We ran HSE06 hybrid DFT on a Ga vacancy with added 2 H near the interface of amorphous SiO2 on amorphous InGaZnO4 (model 2) (2.4 Å into the amorphous InGaZnO4 from interface 1) (remark: one site in one model; includes a wider rearrangement of the stack; not checked against measurements) and found that its binding energy, positive = bound, referenced to 2 separate H interstitial atoms 5.0 Å into the amorphous InGaZnO₄, at E_F = E_V(a-InGaZnO₄) is 0.05 eV.